HISS predicts that MgCd3Ge2O8 (space group R-3m) has a theoretical band gap of 3.8 eV.

GGA-PBEsol gives AlHfPd2 (space group P4/mmm) a theoretical band gap of 0.0 eV. When AlHfPd2 (L2_1, Fm-3m) is measured, the band gap is 0 eV (a metal, no gap).